DFT results

formula; case; method; remark; ionisation energy (mean of both faces) [eV]; electron affinity (mean of both faces) [eV]; calculated band gap (counting any surface states) [eV]
m-Hf0.5Zr0.5O2 (-101) slab in vacuum (P21/c, 8 cation layers); Hf and Zr planes interleaved one by one, -3% applied biaxial strain, both faces bare; HSE06 on r²SCAN+rVV10 geometries; "not checked against measurements; the k-mesh can miss a band edge"; 7.38; 2.05; 5.3